Computed values

Crystal  Symmetry  System  experiment  Functional  Remark  Result
B2 CoGa  Pm-3m  at 10 GPa  -  WC  -  density of states within about 0.2 eV of the Fermi level 0.667 states/eV per atom; mean Fermi velocity 2.716 10⁵ m/s
Mn2MoN  P-6m2  -  -  N12  -  density of states within about 0.2 eV of the Fermi level 0.984 states/eV per atom; mean Fermi velocity 2.202 10⁵ m/s; spin polarisation near the Fermi level -5.01 %; largest spin moment on one atom 0.302 μB
MoV3Nb2  R-3m  (0001)-plane biaxial strain: -1%  -  mBEEF  doubtful: the average over energy may be far from the value at the Fermi level itself, and can even change the other way  density of states within about 0.2 eV of the Fermi level 0.749 states/eV per atom
L12 GaFe3  Pm-3m  uniaxially strained by +1.5% along [111], zero transverse strain  unstrained GaFe3 (Fm-3m): ordered moment 2.18 μB (for Fe, 298 K, site D)  PBEsol+SOC  -  density of states within about 0.2 eV of the Fermi level 0.551 states/eV per atom; largest spin moment on one atom 2.327 μB; largest orbital moment on one atom, in size 0.060 μB